Simulation summary

Pb₃H₄Br₂ (P-3m1) | r²SCAN | CBM effective mass 0.75 m0
LaY2Al3O9 (Cm) | PBEsol (remark: doubtful) | CBM effective mass 1.10 m0
C₅FeSe₅ (C2/c), +1% equibiaxial strain in (100) | HSE06 | CBM effective mass 2.60 m0
Hg₃Zn₂STe₄ (R3m) | HSE06 (remark: doubtful: the gap is so narrow that the bands may be inverted) | CBM effective mass 0.04 m0
Ti2SiGeO8 (I-4m2), on the lattice of Zr2SiGeO8 | HSE06 | CBM effective mass 3.65 m0
SrIn2O4 (Ama2), -0.75% biaxial strain in the (001) plane | r2SCAN-L | CBM effective mass 0.32 m0
2H-zinc monoselenide | HSE06 | CBM effective mass 0.13 m0; vs experimental value: ZnSe (phase not stated): electron mass 0.16 m_e (4.2 K, photoluminescence)
Al₂Te₂S₃ (C2/m), at the lattice parameters of Ga₂Te₂S₃ | TASK (remark: doubtful) | CBM effective mass 0.72 m0